First-principles data

## MgTaIr2 (P4/mmm)
r²SCAN results
near-Fermi-level density of states (DOS, window half-width ≈ 0.2 eV): 0.513 states/eV per atom
avg. Fermi velocity v_F: 6.127 10⁵ m/s

## Tl3Bi3Se2STe3 (Cm)
PET-OMat-S (machine-learned potential) results
volume: 33 Å³ per atom

## Ga2SiTe (I-42d), -1% uniaxial strain along [001]
r²SCAN results
remark: doubtful
static dielectric constant ε_0: 15

## Al2Ga2P3Sb (C2)
DFT-LDA results
volume: 22 Å³ per atom

## AsSeCl (P2_1/m)
SevenNet-0+D3(BJ) (machine-learned potential) results
remark: doubtful: it relaxed to a cell whose proportions differ from the given one's by over 8%
lowest q = 0 optical phonon frequency ν_opt (minus sign if imaginary): -62.91 1/cm

## InNbO4 (indium niobate) (P2/c)
MS-B86bl results
remark: doubtful: it includes the strain energy of another functional's geometry
formation energy per atom: -2.1 eV atom⁻¹

## Mo2Ge (P4/nmm)
r²SCAN results
D_calc: 9.370 g/cm^3
average nearest-neighbor distance: 2.593 Å
unit-cell parameter a: 3.687 Å
lattice parameter c: 6.897 Å
average distance from the Mo site to its first coordination shell: 2.648 Å

## TiHfPb2O6 (R3)
GGA-PBEsol results
incompressibility: 38 GPa

## Mg5BaP4 (P-3m1), ε_[1-100] = +1.5%, uniaxial
vdW-DF2 results
strain energy per atom: 0.393 meV/atom
uniaxial stress σ (positive in tension): 0.457 GPa

## W5Ti2 (R-3m)
HSE results
formation energy per atom: 0.0 eV atom⁻¹

## NaFeO6I (P312)
TASK results
largest on-site spin moment: 3.562 Bohr magnetons

## HfIn2CdO6 (R3), at the lattice parameters of CdIn2GeO6
GGA-PBEsol results
static dielectric constant ε_0: 13